DFT results

When the RuSi₂(211) surface (space group Cmce, no. 64) is calculated with r2SCAN meta-GGA, the γ_surf is 1.90 J/m². When the Tb₄GeSi₃(110) surface (space group Pmm2, no. 25) is calculated with r2SCAN meta-GGA, the γ_surf is 1.17 J/m². When the Ba₃SrMg₂Te₂O₁₂(0001) surface (space group R3m, no. 160) is calculated with r2SCAN meta-GGA, the γ_surf is 1.22 J/m². We ran r2SCAN+rVV10 on the PbGeS₂(100) surface (space group Pmc2₁, no. 26) and found that its γ_surf is 0.51 J/m².